When Zr5Al2C3 in R-3m is calculated with PBEsol, the a-axis length is 3.301 Å and the c is 51.42 Å.
When a Cl(S) center in Zn3SSe2 in P3m1 (1 in every 4 substituted) is calculated with LDA, the calculated max. energy gap near E_F is 1.160 eV and the calculated electronic gap between occupied and empty levels is 0.000 eV.
We ran PW91 on a V(P)⁰ center (site 3 of 3) in ordered Ta0.4Nb0.6P in P-6m2 (30 atoms per supercell, pure elements as reference) (remark: doubtful: it includes the strain energy of another functional's geometry) and found that its formation energy E_f is 3.6 eV.
We ran PBE on TaMoPt4Si6 in Pm and found that its electronic DOS in a window of about ±0.4 eV centered on the Fermi energy is 0.237 states/eV per atom.
We ran r2SCAN on a (11-20) slab of TaNbN in P3m1 (6.2 Å thick film) (remark: doubtful: it includes the strain energy of another functional's geometry) and found that its γ_surf is 2.8 J/m^2.
We ran r²SCAN+D3(BJ)-ATM+SOC on a Zn(Ga) center (site 2 of 2) in BaGa2 in P4/nmm (1 in every 16 substituted) and found that its electronic DOS in a window of about ±0.4 eV centered on the Fermi energy is 0.300 states/eV per atom.
When an Ag(Ti) center in ordered Hf0.5Ti0.5B2 in P6/mmm (1 in every 4 substituted) is calculated with LAK, the electronic DOS in a window of about ±0.4 eV centered on the Fermi energy is 0.149 states/eV per atom.
When PbSe in Cmcm is calculated with rev-vdW-DF2, the a-axis length is 4.282 Å, the b lattice parameter is 12.01 Å, the c is 4.469 Å, the crystal density is 8.270 g cm⁻³, the average distance from each atom to its closest neighbor is 2.841 Å and the mean interlayer spacing ⟨d⟩ is 6.005 Å. Measurements on PbSe (cubic, Fm-3m) find a density of 8.15 g/cm³.